[PBEsol] YLuS3 [Cmcm]: orientationally averaged effective hole mass (harmonic average) = 0.586 mₑ, G_Hill = 19.66 GPa, E_VRH = 54.78 GPa, Poisson's ratio (Voigt–Reuss–Hill average) = 0.393, aggregate compressional wave velocity V_P = 4.454 km s⁻¹
[r2SCAN] Ta3Mn3Co3AlGa2 [Imm2] (remark: doubtful: the gap is so narrow that the bands may be inverted): orientationally averaged effective hole mass (harmonic average) = 0.488 mₑ
[r2SCAN] tetragonal V4KCs3N8 [P-4m2, #115] (remark: doubtful): orientationally averaged effective hole mass (harmonic average) = 0.292 mₑ
[PBEsol+D3(BJ)] tetragonal Ga2TeSe4 [I4/m, #87]: orientationally averaged effective hole mass (harmonic average) = 0.801 mₑ, G_Hill = 26.31 GPa, E_VRH = 62.58 GPa, elastic stiffness constant C11 = 73.68 GPa, elastic stiffness constant C12 = 7.40 GPa, elastic stiffness constant C13 = 12.08 GPa
[rMGGAC] monoclinic AcHO2 [P21, #4] (remark: doubtful): orientationally averaged effective hole mass (harmonic average) = 3.319 mₑ
[BEEF-vdW] monoclinic Ga2In2Te3S3 [Cm, #8] (remark: doubtful: the gap is so narrow that the bands may be inverted): orientationally averaged effective hole mass (harmonic average) = 0.432 mₑ
[r2SCAN] monoclinic scandium aluminate [P21/m, #11] (remark: doubtful): orientationally averaged effective hole mass (harmonic average) = 2.259 mₑ
[HSE06] cubic BeMn3Se4 [P-43m, #215] (remark: not the ground state): orientationally averaged effective hole mass (harmonic average) = 0.422 mₑ, largest local magnetic moment (spin contribution) = 4.533 Bohr magnetons, enthalpy of mixing ΔH_mix from the F-43m end members BeSe and MnSe = 37.14 meV/atom
[HSE06] monoclinic Ga2Li2SeTe3 [C2, #5]: orientationally averaged effective hole mass (harmonic average) = 0.393 mₑ
[rev-vdW-DF2] Hf4ZrSSe9 [Cm]: orientationally averaged effective hole mass (harmonic average) = 0.542 mₑ, enthalpy of mixing ΔH_mix from the Cm end members Hf5SSe9 and Zr5SSe9 = 1.426 meV/atom
[r2SCAN] monoclinic SnCu4Be2GeS8 [C2, #5]: orientationally averaged effective hole mass (harmonic average) = 0.572 mₑ, median ħω of optical transitions = 5.219 eV, enthalpy of mixing ΔH_mix from the I-4 end members BeCu2GeS4 and BeCu2SnS4 = 4.799 meV/atom
[r2SCAN] rhombohedral Ba3SiS2O3 [R3m, #160] (remark: doubtful): orientationally averaged effective hole mass (harmonic average) = 0.870 mₑ